TaAg$_{8}$Ge$_{7}$Si$_{8}$P$_{24}$ (No. 8) was studied in r²SCAN, where its magnetic moment per atom equals 0.00 μB/atom.